formula, space group, functional, "ΔE = E(FM) − E(lowest order, noncollinear included) [meV per magnetic atom]"
monoclinic La1 Mn1 O6 Sr1 Ta1, Pc, r2SCAN meta-GGA, 9
hexagonal Mn3 Si1 Ta2, P63/mmc, r2SCAN meta-GGA, 20